With DFT-HSE06, we obtain for Pt2RbKCs2C4 in Cm, #8 (-2% biaxial strain in the (010) plane) a theoretical smallest direct gap of 1.714 eV, an energy relative to the unstrained cell of 11.76 meV/atom and a mean in-plane stress, positive in tension of -3.533 GPa.

With DD-r²SCANH, we obtain for In2GaRbCl6 in R3, #146 (on the lattice of RbScIn2Cl6) a theoretical smallest direct gap of 5.179 eV.